Calculations on rhombohedral SrNi₂Al (#166) with PET-OMat-S (machine-learned potential) yield an elastic constant C44 of 16.26 GPa, a Poisson's ratio (Hill average) of 0.296, a longitudinal speed of sound in a polycrystal of 4.485 km/s, a transverse speed of sound in a polycrystal of 2.413 km/s and an elastic Debye temperature of 296.1 K.
With PET-OMat-S (machine-learned potential), we obtain for tetragonal V₇Mo (#139) an elastic constant C44 of 5.03 GPa, a Poisson's ratio (Hill average) of 0.453, a longitudinal speed of sound in a polycrystal of 5.393 km/s, a transverse speed of sound in a polycrystal of 1.585 km/s and an elastic Debye temperature of 224.7 K.
With PET-MAD-S 1.6 (machine-learned potential), we obtain for rhombohedral Mg₂Zn₃Se₄Te (#160) an elastic constant C44 of 18.06 GPa, a Poisson's ratio (Hill average) of 0.306, a longitudinal speed of sound in a polycrystal of 4.221 km/s, a transverse speed of sound in a polycrystal of 2.234 km/s and an elastic Debye temperature of 252.9 K.
With MACE-MPA-0 (machine-learned potential), we obtain for rhombohedral K₃SbTe₃ (#160) an elastic constant C44 of 3.25 GPa, a Poisson's ratio (Hill average) of 0.335, a longitudinal speed of sound in a polycrystal of 2.102 km/s, a transverse speed of sound in a polycrystal of 1.048 km/s and an elastic Debye temperature of 101.2 K.
With PET-MAD-S 1.6 (machine-learned potential), we obtain for tetragonal LaCuZnAl₂ (#119) an elastic constant C44 of 10.76 GPa and a Poisson's ratio (Hill average) of 0.376.
With r2SCAN, we obtain for cubic Nb₃Ru (#225) an elastic constant C44 of 68.41 GPa, a Poisson's ratio (Hill average) of 0.321, a longitudinal speed of sound in a polycrystal of 5.942 km/s, a transverse speed of sound in a polycrystal of 3.050 km/s and an elastic Debye temperature of 398.5 K.
Calculations on tetragonal PdPt₅Fe₂ (#139) with EAM (force field) (remark: not the ground state) yield an elastic constant C44 of 100.9 GPa, a Poisson's ratio (Hill average) of 0.370, a longitudinal speed of sound in a polycrystal of 4.567 km/s, a transverse speed of sound in a polycrystal of 2.074 km/s and an elastic Debye temperature of 289.6 K.
Calculations on LiSbTe2 (R-3m) with PET-OMat-S (machine-learned potential) yield an elastic constant C44 of 16.24 GPa, a Poisson's ratio (Hill average) of 0.272, a longitudinal speed of sound in a polycrystal of 3.213 km/s, a transverse speed of sound in a polycrystal of 1.798 km/s and an elastic Debye temperature of 194.5 K.
Calculations on rhombohedral CoNbO₃ (#148) with PET-OMat-S (machine-learned potential) (remark: not the ground state) yield an elastic constant C44 of 56.72 GPa, a Poisson's ratio (Hill average) of 0.354, a longitudinal speed of sound in a polycrystal of 5.811 km/s, a transverse speed of sound in a polycrystal of 2.759 km/s and an elastic Debye temperature of 408.6 K.
Calculations on hexagonal BaAu (#194) with PET-OMAD-S (machine-learned potential) yield an elastic constant C44 of 15.30 GPa, a Poisson's ratio (Hill average) of 0.328, a longitudinal speed of sound in a polycrystal of 2.677 km/s, a transverse speed of sound in a polycrystal of 1.353 km/s and an elastic Debye temperature of 140.4 K.
Calculations on rhombohedral ZrNb₄VN₆ (#146) with PET-OMat-S (machine-learned potential) yield an elastic constant C44 of 141.8 GPa, a Poisson's ratio (Hill average) of 0.280, a longitudinal speed of sound in a polycrystal of 8.076 km/s, a transverse speed of sound in a polycrystal of 4.466 km/s and an elastic Debye temperature of 671.0 K.
With PET-OMAD-S (machine-learned potential), we obtain for MgAs2O6 (P-31m) an elastic constant C44 of 58.85 GPa, a Poisson's ratio (Hill average) of 0.254, a longitudinal speed of sound in a polycrystal of 7.127 km/s, a transverse speed of sound in a polycrystal of 4.093 km/s and an elastic Debye temperature of 622.8 K.
Calculations on tetragonal In₄AlPSb₄ (#119) with PBEsol yield an elastic constant C44 of 30.17 GPa, a Poisson's ratio (Hill average) of 0.291, a Vickers hardness (empirical estimate) of 3.548 GPa, a longitudinal speed of sound in a polycrystal of 3.880 km/s, a transverse speed of sound in a polycrystal of 2.106 km/s and an elastic Debye temperature of 221.6 K.
Calculations on tetragonal TaZnAl₂ (#119) with SevenNet-0 (machine-learned potential) yield an elastic constant C44 of 30.56 GPa, a Poisson's ratio (Hill average) of 0.397, a longitudinal speed of sound in a polycrystal of 4.698 km/s, a transverse speed of sound in a polycrystal of 1.942 km/s and an elastic Debye temperature of 261.5 K.
With Stillinger-Weber (force field), we obtain for HgZn3Se2Te2 (R3m) an elastic constant C44 of 23.40 GPa, a Poisson's ratio (Hill average) of 0.332, a longitudinal speed of sound in a polycrystal of 3.980 km/s, a transverse speed of sound in a polycrystal of 1.997 km/s and an elastic Debye temperature of 223.3 K.
Calculations on rhombohedral InAlSe₂ (#160) with PET-OMAD-S (machine-learned potential) yield an elastic constant C44 of 23.05 GPa, a Poisson's ratio (Hill average) of 0.281, a longitudinal speed of sound in a polycrystal of 3.887 km/s, a transverse speed of sound in a polycrystal of 2.146 km/s and an elastic Debye temperature of 252.1 K.
Calculations on ZrGeO4 (I41/a) with PET-OMAD-S (machine-learned potential) yield an elastic constant C44 of 73.62 GPa, a Poisson's ratio (Hill average) of 0.319, a longitudinal speed of sound in a polycrystal of 7.455 km/s, a transverse speed of sound in a polycrystal of 3.844 km/s and an elastic Debye temperature of 587.3 K.
With PBEsol, we obtain for rhombohedral Ga₄BAs₄Sb (#160) an elastic constant C44 of 37.61 GPa, a Poisson's ratio (Hill average) of 0.263, a Vickers hardness (empirical estimate) of 5.949 GPa, a longitudinal speed of sound in a polycrystal of 4.768 km/s, a transverse speed of sound in a polycrystal of 2.705 km/s and an elastic Debye temperature of 319.9 K.
With PET-OMat-S (machine-learned potential), we obtain for tetragonal Rh₂Au₃ (#139) an elastic constant C44 of 62.20 GPa, a Poisson's ratio (Hill average) of 0.388, a longitudinal speed of sound in a polycrystal of 3.712 km/s, a transverse speed of sound in a polycrystal of 1.587 km/s and an elastic Debye temperature of 210.5 K.
Calculations on LaNiSn (P63/mmc) with PET-OMat-S (machine-learned potential) yield an elastic constant C44 of 27.54 GPa and a Poisson's ratio (Hill average) of 0.420.
Calculations on In4AlP2Sb3 (R3m) with PBEsol yield an elastic constant C44 of 21.56 GPa, a Poisson's ratio (Hill average) of 0.299, a Vickers hardness (empirical estimate) of 3.632 GPa, a longitudinal speed of sound in a polycrystal of 4.048 km/s, a transverse speed of sound in a polycrystal of 2.169 km/s and an elastic Debye temperature of 232.9 K.
Calculations on rhombohedral TiTa₃V₂N₆ (#155) with PET-OMat-S (machine-learned potential) yield an elastic constant C44 of 122.7 GPa, a Poisson's ratio (Hill average) of 0.299, a longitudinal speed of sound in a polycrystal of 6.974 km/s, a transverse speed of sound in a polycrystal of 3.736 km/s and an elastic Debye temperature of 579.0 K.
With PET-MAD-S 1.6 (machine-learned potential), we obtain for rhombohedral sodium trichlorostannate (NaSnCl₃) (#161) an elastic constant C44 of 5.69 GPa, a highest zone-centre vibration of the computed cell of 266.1 cm⁻¹, a Poisson's ratio (Hill average) of 0.253, a longitudinal speed of sound in a polycrystal of 2.355 km/s, a transverse speed of sound in a polycrystal of 1.354 km/s and an elastic Debye temperature of 143.6 K.
Calculations on tetragonal NbIn₃ (#139) with PET-OMat-S (machine-learned potential) yield an elastic constant C44 of 38.23 GPa, a Poisson's ratio (Hill average) of 0.298, a longitudinal speed of sound in a polycrystal of 4.094 km/s, a transverse speed of sound in a polycrystal of 2.196 km/s and an elastic Debye temperature of 262.9 K.